DFT results

According to BEEF-vdW, monoclinic Al2 In4 N4 P1 Sb1 (space group Cm) has an atomic volume of 18.4 Å³/atom.
According to SevenNet-l3i5 (machine-learned potential), Hf4Zr3Ti (space group Pmn21) has an atomic volume of 22.2 Å³/atom.